First-principles data

Task: estimate the r²SCAN result for monoclinic Ca3SiN3H in C2/c, monoclinic.
Answer: calculated band gap 2.84 eV

Task: estimate the r²SCAN result for hexagonal NiHf6As2 in P-62m, hexagonal.
Answer: shear modulus of elasticity 85.7 GPa, Young's modulus E 215 GPa, transverse contraction ratio 0.25, ρ 12.6 g/cc, B 145 GPa and elastic anisotropy index Aᵁ 0.14

Task: estimate the GW (G0W0 from r²SCAN) result for HgP2 in Pna21.
Answer: calculated band gap 1.83 eV

Task: estimate the r²SCAN result for tetragonal In6Co4Mg in I-42m, tetragonal.
Answer: plasma frequency 1.17 eV, Fermi velocity vF (rms) 2.18 ×10⁵ m/s, resistivity–mean free path product (ρλ) 86.9 ×10⁻¹⁶ Ω m², plasma frequency along the direction where it is lowest 1.07 eV, maximum plasma frequency 1.35 eV and ρλ product along the best axis 65.8 ×10⁻¹⁶ Ω m²

Q: What does r²SCAN give for ScZrSn in P4/nmm?
A: The interband ε2 at 3 eV is 10 and the interband ε2 at 5 eV is 8.5.

Q: What does r²SCAN give for tetragonal Bi2AlHf4 in I4/mcm, tetragonal?
A: The logarithmic derivative of the magnetic moment with respect to volume is 1.43 and the B is 87.8 GPa.

Task: estimate the r²SCAN result for orthorhombic Sn4HgCs3 in Pmmn, orthorhombic.
Answer: mean atoms-in-molecules (AIM) basin volume for Cs 44.8 Å³, mean atoms-in-molecules (AIM) basin volume for Hg 35.2 Å³ and mean atoms-in-molecules (AIM) basin volume for Sn 46.3 Å³

Q: What does r²SCAN give for hexagonal SnZnZr4C2 in P-6m2, hexagonal?
A: The plasma frequency is 3.53 eV, the Fermi velocity vF (rms) is 4.17 ×10⁵ m/s, the resistivity–mean free path product (ρλ) is 19.7 ×10⁻¹⁶ Ω m², the plasma frequency along the direction where it is lowest is 1.49 eV, the maximum plasma frequency is 4.19 eV and the ρλ product along the best axis is 14.4 ×10⁻¹⁶ Ω m².

Q: What does r²SCAN give for the 121Sb nuclear gamma resonance (NGR) spectrum of rhombohedral Li6KSbO6 in R-3m, rhombohedral?
A: The Sb isomer shift δ (vs. InSb) is 7.87 mm/s, the Sb quadrupole interaction eQV_zz is -1.36 mm/s, the Sb-site Vzz is 3.10 ×10²¹ V/m² and the ηQ(Sb) is 0.00.

Task: estimate the r²SCAN result for orthorhombic PdNi2B in Cmcm, orthorhombic.
Answer: plasma frequency 4.46 eV, Fermi velocity vF (rms) 3.60 ×10⁵ m/s, resistivity–mean free path product (ρλ) 9.55 ×10⁻¹⁶ Ω m², plasma frequency along the direction where it is lowest 4.22 eV, maximum plasma frequency 4.70 eV and ρλ product along the best axis 9.14 ×10⁻¹⁶ Ω m²

Q: What does r²SCAN give for La5Pd5Pt2 in C2/m?
A: The electronic density of states at the Fermi level N(EF) is 0.63 per eV per atom.

Task: estimate the r²SCAN+rVV10 result for trigonal ScLuRb2S4 in P-3m1, trigonal.
Answer: abs(CQ) for Lu 210 MHz, highest nuclear quadrupole resonance frequency of lutetium 45.0 MHz, Sc-site Vzz 0.89 ×10²¹ V/m², ηQ(Sc) 0.00, abs(CQ) for Sc 4.74 MHz and highest nuclear quadrupole resonance frequency of scandium 1.02 MHz